Compound & Symmetry & Case & Theory & Remark & Highest zone-center phonon [cm⁻¹] \\
\hline
CuZn₆O₇ & Imm2 & - & MACE-MPA-0 (machine-learned potential) & without LO-TO splitting & 500 \\
MoSSe & - & 2D sheet, -1.5% equibiaxial in-plane strain & Stillinger-Weber (force field) & without LO-TO splitting & 480 \\